Computed values

[PBEsol] Ti5Ta [P-62m]: formation energy per atom = 0.06 eV per atom
[r2SCAN] Cu2GaBS4 [Ama2]: formation energy per atom = -0.53 eV per atom
[PBEsol] Ga2Si2O7 [C2/m]: formation energy per atom = -2.38 eV per atom
[HSE06] Ag2AuVSe4 [P-42m]: formation energy per atom = -0.41 eV per atom
[r2SCAN+D3(BJ)] zinc perrhenate [P-3m1]: formation energy per atom = -1.66 eV per atom
[r2SCAN] K2Pb2AsSb [P3m1]: formation energy per atom = -0.45 eV per atom
[r2SCAN] Nb2RhAl3 [P63/mmc]: formation energy per atom = -0.68 eV per atom
[r2SCAN] MgZnSnO4 [Imma]: formation energy per atom = -2.12 eV per atom
[r2SCAN+rVV10] ThCr2Si2-type RbCo2Se2 [I4/mmm]: formation energy per atom = -0.61 eV per atom
[r2SCAN] NiPt3S4 [Fmmm]: formation energy per atom = -0.51 eV per atom
[PET-OMat-S (machine-learned potential)] SnGeTe3 [P-31m], sheet, 1 layer (remark: doubtful: it includes the strain energy of another functional's geometry): formation energy per atom = -0.13 eV per atom
[MACE-MPA-0 (machine-learned potential)] ZrFeOs2B2 [Cmmm]: formation energy per atom = -0.39 eV per atom
[r2SCAN+SOC] Pb7Se6Te [C2/m] (remark: doubtful: it includes the strain energy of another functional's geometry): formation energy per atom = -0.54 eV per atom
[LAK] Li2PbS2Se [Cmc21]: formation energy per atom = -0.87 eV per atom
[HSE06] ZrIn2Al [I4/mmm] (remark: doubtful: it includes the strain energy of another functional's geometry): formation energy per atom = -0.36 eV per atom
[PBEsol] Au4ZnHgGe2S8 [Pm]: formation energy per atom = -0.18 eV per atom